First-principles data

Al3 As1 P1 Sb1 (No. 156) by r²SCAN => calculated smallest direct gap 0.945 eV
C3 I1 N1 (No. 11), at 6 GPa by r2SCAN0 => calculated smallest direct gap 4.344 eV
CuPN2 (I-42d), -2.4% biaxial strain in the (110) plane by r2SCAN-L => calculated smallest direct gap 2.192 eV
Ga3 Hg3 I3 Se1 Te2 (No. 157) by ωB97X => calculated smallest direct gap 5.567 eV
B1 Ga1 In1 P3 (No. 156) by GW (G0W0@PBEsol) => calculated smallest direct gap 0.721 eV
Cd2 Hg2 Mg1 Te5 (No. 160) by HSE => calculated smallest direct gap 0.852 eV
Al3B4N7 (R3m) by sX-LDA => calculated smallest direct gap 5.175 eV
Ba2 Cd1 O6 Se1 (No. 225) by MN12-SX => calculated smallest direct gap 2.063 eV
Nb4Rh4Ga2BiSb (I-4) by HSE => calculated smallest direct gap 0.986 eV
As3 B1 Ga2 (No. 119), +3% biaxial strain in the (001) plane, other dimensions held by MS-PBEl => calculated smallest direct gap 0.594 eV
Ca1 K2 O4 Pb1 (No. 10) by HISS+SOC => calculated smallest direct gap 3.940 eV, shear modulus (Hill average) 48.53 GPa, Young's modulus (Hill average) 122.1 GPa, Poisson's ratio (Hill average) 0.258, longitudinal speed of sound in a polycrystal 5.326 km/s, transverse speed of sound in a polycrystal 3.041 km/s
Al1 B1 N2 (No. 7), +0.5% uniaxial strain along [001] by GW (G0W0@HSE06) => calculated smallest direct gap 5.017 eV
Cs1 Hg1 K1 O2 (No. 107), on the lattice of CsRbHgO2 by TASK => calculated smallest direct gap 3.619 eV
SrAl2As2 (P63/mmc) by TASK => calculated smallest direct gap 2.115 eV
ordered In0.25Al0.75As (No. 38) by r²SCAN => calculated smallest direct gap 1.622 eV
Cl6 Ge1 Sb1 Tl1 (No. 149), on the lattice of TlGeSbBr6 by vdW-DF2 (remark: doubtful: it relaxed to a cell whose proportions differ from the given one's by over 8%) => calculated smallest direct gap 2.613 eV